DFT results

compound & space group & system & method & result \\
\hline
CoPd & R-3m, no. 166 & superlattice period 2 + 2 & PBE & directionally averaged resistivity–mean free path product 7.072 10⁻¹⁶ Ω m²; (ρλ)_ab 5.723 10⁻¹⁶ Ω m²; out-of-plane (c-axis) ρλ product 13.38 10⁻¹⁶ Ω m² \\
AgIr & P4/nmm, no. 129 & superlattice period 2 + 2 & PBE & directionally averaged resistivity–mean free path product 12.24 10⁻¹⁶ Ω m²; (ρλ)_ab 10.29 10⁻¹⁶ Ω m²; out-of-plane (c-axis) ρλ product 19.74 10⁻¹⁶ Ω m²; Poisson's ratio from the Hill-averaged bulk and shear moduli 0.307; longitudinal wave velocity of the polycrystalline aggregate 4.115 km/s; speed of sound (shear waves, polycrystal) 2.173 km/s \\